Computed values

When SrAgMnAs2 [I-4m2] is calculated with PBEsol, the mass per unit volume is 6.356 g cm⁻³, the average nearest-neighbor distance is 2.720 angstrom, the length of lattice vector a is 4.167 angstrom, the unit-cell edge length c is 12.04 angstrom and the mean bond length between the Ag site and its 4 nearest neighbours is 2.573 angstrom.

When Cu₂NbSbO₆ [R3̄, No. 148] is calculated with PBE, the mass per unit volume is 6.414 g cm⁻³, the average nearest-neighbor distance is 2.001 angstrom, the length of lattice vector a is 5.262 angstrom, the unit-cell edge length c is 14.18 angstrom and the first-shell ⟨d⟩ at the Cu site is 2.286 angstrom.

We ran r2SCAN on Ba₂HfRuO₆ [Fm3̄m, No. 225] (uniaxial strain ε = +1.5% along [001]) and found that its mass per unit volume is 7.879 g cm⁻³, its average nearest-neighbor distance is 2.192 angstrom, its d_min(Hf–first shell) is 2.063 angstrom, its first-shell Hf bond distance (max.) is 2.098 angstrom and its mean strain normal to the load axis is -0.323 %.

When YGaAl₆O₁₂ [P1, No. 1] is calculated with PBE, the mass per unit volume is 3.991 g cm⁻³, the average nearest-neighbor distance is 1.824 angstrom, the length of lattice vector a is 6.112 angstrom, the b is 6.344 angstrom, the unit-cell edge length c is 6.564 angstrom and the mean bond length between the Ga site and its 6 nearest neighbours is 2.033 angstrom.

When Al3SbAs2 [P3m1] is calculated with PBEsol, the mass per unit volume is 3.907 g cm⁻³, the length of lattice vector a is 4.131 angstrom and the mean bond length between the Al site and its 4 nearest neighbours is 2.533 angstrom.

We ran PBE on InAg₇O₄ [C2/m, No. 12] and found that its mass per unit volume is 6.706 g cm⁻³, its average nearest-neighbor distance is 2.110 angstrom, its length of lattice vector a is 7.188 angstrom, its b is 6.703 angstrom, its unit-cell edge length c is 9.711 angstrom and its angle β between the conventional lattice vectors a and c is 98.68 deg.

When CoCd₂TeO₆ [Fm3̄m, No. 225] is calculated with PBE, the mass per unit volume is 6.846 g cm⁻³, the length of lattice vector a is 7.896 angstrom and the mean bond length between the Cd site and its 12 nearest neighbours is 2.792 angstrom.

We ran r2SCAN on niobium nitride [P6₃mc, No. 186] and found that its mass per unit volume is 6.766 g cm⁻³, its average nearest-neighbor distance is 1.973 angstrom, its length of lattice vector a is 3.175 angstrom, its unit-cell edge length c is 6.011 angstrom and its min. NN distance for Nb is 1.973 angstrom. Experimentally, NbN (cubic, Fm-3m) has a density of 8.47 g/cm³ (298 K).

We ran PBEsol on InBiNi₂O₆ [R3, No. 146] and found that its mass per unit volume is 8.312 g cm⁻³, its average nearest-neighbor distance is 1.994 angstrom, its length of lattice vector a is 5.314 angstrom, its unit-cell edge length c is 13.17 angstrom and its mean bond length between the Bi site and its 6 nearest neighbours is 2.333 angstrom.

We ran rev-vdW-DF2 on SnSiC2 [P-3m1] and found that its mass per unit volume is 5.170 g cm⁻³, its average nearest-neighbor distance is 2.011 angstrom, its length of lattice vector a is 3.494 angstrom, its unit-cell edge length c is 10.38 angstrom and its mean bond length between the Sn site and its 3 nearest neighbours is 2.018 angstrom.

We ran PBEsol on RuZr₂NbN₄ [Cmmm, No. 65] and found that its mass per unit volume is 8.172 g cm⁻³, its average nearest-neighbor distance is 2.213 angstrom, its length of lattice vector a is 6.223 angstrom, its b is 8.892 angstrom, its unit-cell edge length c is 3.176 angstrom and its mean bond length between the Ru site and its 6 nearest neighbours is 2.233 angstrom.

We ran PBEsol on Al3GaP4 [P-43m] (+1.5% uniaxial strain along [001]) and found that its mass per unit volume is 2.781 g cm⁻³, its average nearest-neighbor distance is 2.370 angstrom, its d_min(Al–first shell) is 2.369 angstrom, its first-shell Al bond distance (max.) is 2.371 angstrom and its mean strain normal to the load axis is -0.490 %.

When dihafnium nitride [P4₂/mnm, No. 136] is calculated with PBEsol, the mass per unit volume is 13.55 g cm⁻³, the average nearest-neighbor distance is 2.216 angstrom, the length of lattice vector a is 5.304 angstrom, the unit-cell edge length c is 3.232 angstrom and the mean bond length between the Hf site and its 3 nearest neighbours is 2.224 angstrom.

When Ca₂ZrTeO₆ [C2/m, No. 12] is calculated with PBE, the mass per unit volume is 4.715 g cm⁻³, the average nearest-neighbor distance is 2.161 angstrom, the length of lattice vector a is 10.01 angstrom, the b is 5.869 angstrom, the unit-cell edge length c is 5.763 angstrom and the angle β between the conventional lattice vectors a and c is 124.7 deg.

When Cd2SSe [P4/mmm] is calculated with PBE, the mass per unit volume is 6.248 g cm⁻³, the average nearest-neighbor distance is 2.815 angstrom, the length of lattice vector a is 3.981 angstrom, the unit-cell edge length c is 5.631 angstrom and the mean bond length between the Cd site and its 6 nearest neighbours is 2.815 angstrom.

When In₈PAs₇ [Pm, No. 6] is calculated with PBE, the mass per unit volume is 5.234 g cm⁻³, the average nearest-neighbor distance is 2.655 angstrom, the length of lattice vector a is 7.545 angstrom, the b is 4.356 angstrom, the unit-cell edge length c is 14.45 angstrom and the angle β between the conventional lattice vectors a and c is 100.1 deg.